We ran RPA@r2SCAN on A15 SnV3 and found that its enthalpy of formation is -0.2 eV per atom. Experiment gives it a formation enthalpy of -66.9 kJ/mol (cubic, 298 K).
When In5NiY3 [#189] is calculated with r2SCAN meta-GGA, the enthalpy of formation is -0.6 eV per atom.
We ran LAK on SnSi7C2 [#8] (remark: doubtful: it includes the strain energy of another functional's geometry) and found that its enthalpy of formation is 0.3 eV per atom.
When PtPd [#65] is calculated with GGA-PBEsol (remark: doubtful: the cells may differ in a second way, such as a distortion that only some of them made, so their differences needn't come from the stated change), the enthalpy of formation is 0.0 eV per atom.
When NbScCa2O6 [#225] is calculated with SCAN+rVV10, the enthalpy of formation is -3.4 eV per atom.
When Lu2TeS [#160] is calculated with PET-OMat-S (machine-learned potential), the enthalpy of formation is -1.5 eV per atom.
When MgBa5 [#12] is calculated with HSE06 hybrid DFT, the enthalpy of formation is 0.0 eV per atom.
We ran GGA-PBEsol on Al3Au5 [#123] and found that its enthalpy of formation is -0.4 eV per atom.